| compound | system | method | remark | formation energy per atom [eV per atom] |
|---|---|---|---|---|
| SnTeSe | two-dimensional crystal | DFT (PBEsol) | - | -0.18 |
| TiPS$_3$ | two-dimensional crystal | r2SCAN meta-GGA | doubtful: it includes the strain energy of another functional's geometry | -0.83 |